Simulation summary

r2SCAN meta-GGA run on SrCa2Ag4 [No. 71] finished: field gradient Vzz (Sr) = 1.06 ×10²¹ V/m², field gradient's asymmetry (Sr) = 0.12, quadrupole coupling size (Sr) = 7.82 MHz, highest NQR line (Sr) = 1.30 MHz, field gradient Vzz (Ca) = -0.41 ×10²¹ V/m², field gradient's asymmetry (Ca) = 0.56
r²SCAN+rVV10 run on LaCuTeSe [No. 14] finished: field gradient Vzz (La) = -8.48 ×10²¹ V/m², field gradient's asymmetry (La) = 0.39, quadrupole coupling size (La) = 42.2 MHz, highest NQR line (La) = 8.91 MHz, field gradient Vzz (Cu) = 1.06 ×10²¹ V/m², field gradient's asymmetry (Cu) = 0.78
r2SCAN meta-GGA run on Ni3Au2Sn2 [R-3m] finished: field gradient Vzz (Sn) = 15.0 ×10²¹ V/m², field gradient's asymmetry (Sn) = 0.00
r2SCAN meta-GGA run on Sc2RhGe3 [No. 8] finished: field gradient Vzz (Rh) = -3.43 ×10²¹ V/m², field gradient's asymmetry (Rh) = 0.26
r2SCAN meta-GGA run on La2ScGe2 [No. 127] finished: field gradient Vzz (La) = 8.40 ×10²¹ V/m², field gradient's asymmetry (La) = 0.20, quadrupole coupling size (La) = 41.9 MHz, highest NQR line (La) = 8.93 MHz, field gradient Vzz (Sc) = 3.11 ×10²¹ V/m², field gradient's asymmetry (Sc) = 0.00
r2SCAN meta-GGA run on HfTa5C6 [No. 12] finished: field gradient Vzz (Hf) = -1.34 ×10²¹ V/m², field gradient's asymmetry (Hf) = 0.26, quadrupole coupling size (Hf) = 109 MHz, highest NQR line (Hf) = 23.3 MHz
r²SCAN+rVV10 run on Sr2CaZn2Ge2 [No. 166] finished: field gradient Vzz (Ge) = -0.46 ×10²¹ V/m², field gradient's asymmetry (Ge) = 0.00, quadrupole coupling size (Ge) = 2.18 MHz, highest NQR line (Ge) = 0.363 MHz
r2SCAN meta-GGA run on Y2Zn5Sn [No. 63] finished: field gradient Vzz (Sn) = -4.73 ×10²¹ V/m², field gradient's asymmetry (Sn) = 0.21
r2SCAN meta-GGA run on Pd2Cu2As [No. 15] finished: field gradient Vzz (Cu) = 1.91 ×10²¹ V/m², field gradient's asymmetry (Cu) = 0.72, quadrupole coupling size (Cu) = 10.2 MHz, highest NQR line (Cu) = 5.51 MHz, field gradient Vzz (As) = 5.66 ×10²¹ V/m², field gradient's asymmetry (As) = 0.49
r2SCAN meta-GGA run on NaGaP [No. 12] finished: field gradient Vzz (Na) = 0.51 ×10²¹ V/m², field gradient's asymmetry (Na) = 0.73, quadrupole coupling size (Na) = 1.29 MHz, highest NQR line (Na) = 0.702 MHz, field gradient Vzz (Ga) = -5.83 ×10²¹ V/m², field gradient's asymmetry (Ga) = 0.77
r2SCAN meta-GGA run on Nb2MoFe [P4/mmm] finished: field gradient Vzz (Nb) = 2.11 ×10²¹ V/m², field gradient's asymmetry (Nb) = 0.00, quadrupole coupling size (Nb) = 16.3 MHz, highest NQR line (Nb) = 2.72 MHz, field gradient Vzz (Mo) = 3.27 ×10²¹ V/m², field gradient's asymmetry (Mo) = 0.00
r²SCAN+U run on Ag4MgMo2Te8O24 [P1] finished: field gradient Vzz (Mg) = 0.70 ×10²¹ V/m², field gradient's asymmetry (Mg) = 0.71, quadrupole coupling size (Mg) = 3.39 MHz, highest NQR line (Mg) = 0.940 MHz
r²SCAN+U run on FrNiCoF6 [No. 74] finished: field gradient Vzz (Co) = 21.5 ×10²¹ V/m², field gradient's asymmetry (Co) = 0.37, quadrupole coupling size (Co) = 218 MHz, highest NQR line (Co) = 46.1 MHz
r2SCAN meta-GGA run on BaCa(SO4)2 [No. 164] finished: field gradient Vzz (Ba) = -8.80 ×10²¹ V/m², field gradient's asymmetry (Ba) = 0.00, quadrupole coupling size (Ba) = 50.2 MHz, highest NQR line (Ba) = 25.1 MHz, field gradient Vzz (Ca) = -2.27 ×10²¹ V/m², field gradient's asymmetry (Ca) = 0.00
r²SCAN+rVV10 run on Cs2PtCl4F2 [I4/mmm] finished: field gradient Vzz (Cs) = -4.54 ×10²¹ V/m², field gradient's asymmetry (Cs) = 0.00, quadrupole coupling size (Cs) = 0.377 MHz, highest NQR line (Cs) = 0.081 MHz, field gradient Vzz (Cl) = 26.2 ×10²¹ V/m², field gradient's asymmetry (Cl) = 0.09